OH adsorbed on (100)-oriented CoSi with Co/Si termination after predeposition of 15.4 Si atoms/nm² (surface cell area 1.17 nm²) was studied in rev-vdW-DF2 (remark: the surface itself rearranges), where its minimum adsorbate–surface O–Si distance equals 1.66 angstrom and its O–H bond length in the adsorbate equals 0.97 angstrom. Within rev-vdW-DF2, H2O on bare CoSi2(111) terminated by a Si-Co-Si trilayer (non-dissociative adsorption, θ = 0.91 nm⁻²) is found to have a shortest O-Si bond length between adsorbate and surface of 2.08 angstrom.